Simulation summary

* orthorhombic Al1 Bi1 Ga1 Sb1 [I2₁2₁2₁, #24]: PBE V/N 31.7 Å3/atom